Ti2V10CrMo3 (space group Pmmm) by DFT (PBEsol) → density of electronic states g(E) within roughly 0.4 eV on either side of the Fermi level 1.409 states/eV per atom, Hill shear modulus 41.28 GPa, VRH-averaged elastic modulus E 116.0 GPa, frequency of the highest optical mode at Γ in the computed cell 293.3 cm-1, ΔH_mix relative to TiV5Mo2 (I4/mmm) and TiV5Cr2 (I4/mmm) 2.106 meV per atom, polycrystalline Poisson's ratio ν (Hill average) 0.405
Y2Au2In (space group P4/mbm), neutral point defect Y_i, 30-atom cell by DFT (PBEsol) → density of electronic states g(E) within roughly 0.4 eV on either side of the Fermi level 0.579 states/eV per atom
Ru5Ir (space group P-62m), neutral point defect Ru_Ir, 36-atom cell by HSE06 hybrid DFT → density of electronic states g(E) within roughly 0.4 eV on either side of the Fermi level 0.645 states/eV per atom
SrAgCu2Sb2 (space group P-3m1), point defect In_Sb, 1 in 8 by HSE06 hybrid DFT → density of electronic states g(E) within roughly 0.4 eV on either side of the Fermi level 0.257 states/eV per atom
Hf4AuZnC2 (space group P-6m2), neutral point defect V_Zn, 32-atom cell by r2SCAN meta-GGA → density of electronic states g(E) within roughly 0.4 eV on either side of the Fermi level 0.555 states/eV per atom
VTaCSi (space group P-3m1) by r2SCAN+SOC → density of electronic states g(E) within roughly 0.4 eV on either side of the Fermi level 0.404 states/eV per atom
Ti2Al5 (space group P-1), neutral Al-on-Ti antisite, 28-atom cell by rev-vdW-DF2 → density of electronic states g(E) within roughly 0.4 eV on either side of the Fermi level 0.584 states/eV per atom
Gd4Sb3 (space group I-43d), point defect Zr_Gd, 1 in 16 by HISS → density of electronic states g(E) within roughly 0.4 eV on either side of the Fermi level 0.289 states/eV per atom, degree of spin polarisation around E_F 66.58 %, net spin magnetisation per cell 118 Bohr magnetons, maximum local spin moment 7.490 Bohr magnetons
Mg4Rh2IrAu (space group C2/m) by mBEEF → density of electronic states g(E) within roughly 0.4 eV on either side of the Fermi level 0.352 states/eV per atom
Fr2AlSb2 (space group C2/c), Cd substituting for Al, 1 in 6 by r2SCAN meta-GGA (remark: doubtful: the average over energy may be far from the value at the Fermi level itself, and can even change the other way) → density of electronic states g(E) within roughly 0.4 eV on either side of the Fermi level 0.829 states/eV per atom
Ag, point defect Pt_Ag, 3.7% Pt by r2SCAN meta-GGA (remark: doubtful) → density of electronic states g(E) within roughly 0.4 eV on either side of the Fermi level 0.327 states/eV per atom
Ta4GaC3 (space group P63/mmc) by vdW-DF-C09 → density of electronic states g(E) within roughly 0.4 eV on either side of the Fermi level 0.293 states/eV per atom
V9ZnSi17 (space group C2) by HSE06 hybrid DFT → density of electronic states g(E) within roughly 0.4 eV on either side of the Fermi level 0.311 states/eV per atom
Hf3Ta2Se10 (space group C2/m) by optB88-vdW → density of electronic states g(E) within roughly 0.4 eV on either side of the Fermi level 0.308 states/eV per atom
Hf2AlN (space group R-3m) by DFT (PBEsol) → density of electronic states g(E) within roughly 0.4 eV on either side of the Fermi level 0.340 states/eV per atom
LaCo2 (space group Fd-3m) by DFT (PBEsol) (remark: doubtful) → density of electronic states g(E) within roughly 0.4 eV on either side of the Fermi level 1.353 states/eV per atom, degree of spin polarisation around E_F -31.62 %, maximum local spin moment 0.372 Bohr magnetons